First-principles data

Q: What does rMS-RPBEl give for Rh3Co5 in No. 119 (remark: doubtful: it includes the strain energy of another functional's geometry)?
A: The E_form is 0.04 eV/atom.

Q: What does MACE-MPA-0 (machine-learned potential) give for Ca2GeS4 in No. 11?
A: The E_form is -1.33 eV/atom.

Q: What does rVV10 give for ReNb2WSe8 in No. 25?
A: The E_form is -0.61 eV/atom.

Task: estimate the DFT (LDA) result for Ti3Rh4Ni in No. 123 (remark: doubtful: it includes the strain energy of another functional's geometry).
Answer: E_form -0.63 eV/atom

Q: What does PET-OMAD-S (machine-learned potential) give for GaAl4BP6 in P3m1?
A: The E_form is -0.38 eV/atom.

Task: estimate the DFT-HSE06 result for CuAlSTe in Ama2.
Answer: E_form -0.63 eV/atom

Q: What does MACE-MPA-0 (machine-learned potential) give for Li2MgSnSe4 in No. 82?
A: The E_form is -0.95 eV/atom.

Task: estimate the DFT-r2SCAN result for Ti2Ir6B in Fm-3m.
Answer: E_form -0.76 eV/atom

Q: What does rev-vdW-DF2 give for ZrSn2SSe5 in No. 156?
A: The E_form is -0.73 eV/atom.

Task: estimate the AM05 result for ordered Sr0.5Ca0.5CuO2 in No. 139 (remark: doubtful: it includes the strain energy of another functional's geometry).
Answer: E_form -1.76 eV/atom

Task: estimate the DFT-r2SCAN result for InGa2BP4 in R3m.
Answer: E_form -0.21 eV/atom

Q: What does DFT-r2SCAN give for Y3Hg2Al7 in No. 166?
A: The E_form is -0.43 eV/atom.

Task: estimate the DFT-PBEsol result for CeZnCd in No. 194.
Answer: E_form -0.21 eV/atom

Task: estimate the optB88-vdW result for Al2GeSe in I-42d.
Answer: E_form -0.49 eV/atom

Q: What does PET-OMAD-S (machine-learned potential) give for ordered Cd0.2Hg0.8Se0.3S0.1Te0.6 in No. 6?
A: The E_form is -0.19 eV/atom.

Task: estimate the DFT (LDA) result for CaGeSe2 in No. 227.
Answer: E_form -1.11 eV/atom